DFT-r2SCAN run on a-InGaZnO4, H atom (of a hydroxyl; nearest O at 1.013 and 1.51 Å; its O has Ga at 1.89 Å (which has 5 O), In at 2.08 Å (5 O)) at interstitial H (charge +1; as a hydroxyl; nearest metals Ga at 2.5 Å, In at 2.6 Å, In at 2.7 Å, In at 2.9 Å and Ga at 2.9 Å) (remark: such values missed their lab check, which had only other elements; a learned potential made the glass; includes a lasting rearrangement of the glass) finished: ²H quadrupole coupling C_Q (eQV_zz/h) = 0.161 MHz, asymmetry parameter of the nuclear quadrupole interaction = 0.07